Computed values

[G0W0 with the Bethe-Salpeter equation (from r2SCAN)] Cs3SbS3 in R3m: calculated optical gap by G0W0 and the Bethe-Salpeter equation = 3.30 eV, energy of the lowest direct exciton by G0W0 and the Bethe-Salpeter equation = 3.37 eV, calculated binding energy of the exciton that the optical gap counts = 1.06 eV
[HSEsol] BaCu2ThTe4 in C2/m: calculated band gap = 0.92 eV
[r²SCAN] Mg2BaF6 in P63/mcm: net magnetic moment = 0.00 μB per atom
[r²SCAN] NFO (NiFe2O4) in R3m: volume = 10.4 Å³ per atom
[PBE] Mg5PdO4 in R-3m: volume = 11.1 Å³ per atom
[PBE] SrCuAs2 in P4/nmm: formation energy = -0.56 eV per atom
[a learned potential, on a structure that the potential relaxed and DFT didn't] Pd6Ga2B in Fm-3m: volume by a learned potential, on a structure that it relaxed and DFT didn't = 13.84 Å³ per atom, formation energy by a learned potential, on a structure that it relaxed and DFT didn't = -0.511 eV per atom, energy above rivals by a learned potential, on a structure that it relaxed and DFT didn't = 64 meV per atom
[PBEsol] RbNaZrF6 in P4/nmm: density = 3.21 g/cm³
[r2SCAN+rVV10] V6SeS11 in Pmn21: bulk modulus = 47 GPa
[HSE06] IrTe2Cl in P21/m: calculated least direct gap = 1.25 eV
[HSE06] BeLiGeO3 in P-1: calculated least direct gap = 5.51 eV, density = 3.44 g/cm³, energy above competing phases = 36 meV/atom
[HSE06] Mn3Na2F12 in P312: band gap by HSE06 = 2.58 eV